We ran r²SCAN on a Ga atom (bonded to 4 O; 3.10 Å from the defect) at an O vacancy (charge 0; the missing O was bonded to 1 In, 1 Ga and 1 Zn; nearest metals In at 1.7 Å, Zn at 2.0 Å, Ga at 2.1 Å, Zn at 2.8 Å and Ga at 3.1 Å) in a-InGaZnO₄ cooled at a rate of 3 × 10¹² K/s (remark: such values missed their lab check; a learned potential made the glass; it may ionize in a larger cell) and found that its C_Q(⁷¹Ga) is 32.1 MHz and its asymmetry parameter of the nuclear quadrupole interaction is 0.72.

When a Ga atom (bonded to 4 O; 3.14 Å from the defect) at an O vacancy (charge +2; the missing O was bonded to 4 Ga; nearest metals Ga at 1.9 Å, Ga at 2.1 Å, Ga at 2.4 Å, Ga at 2.6 Å and Ga at 3.1 Å) in amorphous Ga₂O₃ is calculated with HSE06 on r²SCAN geometries (remark: such values missed their lab check; a learned potential made the glass), the C_Q(⁷¹Ga) is 10.9 MHz.